Formula & Space group & Case & Method & Volume [Å³/atom] \\
\hline
ordered Hf$_{0.75}$Zr$_{0.25}$O$_2$ & Cmmm & - & CHGNet 0.3.0 (machine-learned potential) & 11 \\
Mg$_2$CaLi & P4/mmm & ε$_{biax}$ = +1.2% in the (001) plane & PBE+D3(BJ) & 25 \\
ordered GaAs$_{0.8}$Sb$_{0.2}$ & Cm & under uniaxial strain of +3% in the [010] direction & PET-OMat-S (machine-learned potential) & 25 \\
Cd$_3$Br$_4$Cl$_2$ & P$\bar{1}$ & - & MACE-MPA-0+D3(BJ) (machine-learned potential) & 28 \\
Hg3Se2Te & P3m1 & - & Stillinger-Weber (force field) & 30 \\
Sc$_2$YN$_3$ & P$\bar{3}$m1 & ε$_{biax}$ = -0.5% in the (0001) plane & PBEsol & 12 \\
ordered Sn$_{0.2}$Si$_{0.8}$C & Cm & under uniaxial strain of -1% in the [010] direction & PBEsol & 11 \\
MoW$_2$O$_9$ & Cmmm & under uniaxial strain of +1% in the [100] direction & PBE & 15 \\
Ba$_3$NP & Pm$\bar{3}$m & - & PBE & 32 \\
GaIn$_2$N$_3$ & Cm & - & TPSS & 14 \\
Zr2Mo5CrN8 & P2/m & - & MACE-MPA-0 (machine-learned potential) & 10 \\
Ge$_2$SbGaS$_5$ & P3m1 & - & rev-vdW-DF2 & 21 \\
RhPtAl2 & P4/mmm & -0.75% biaxial strain in the (001) plane & r²SCAN & 14 \\
MoWO$_5$ & Amm2 & - & PET-OMat-S (machine-learned potential) & 14 \\
Nb$_2$NaKO$_6$ & R3 & - & PBEsol & 13 \\
ReSb4 & P-1 & +0.5% biaxial strain in the (100) plane & PET-OMat-S (machine-learned potential) & 27 \\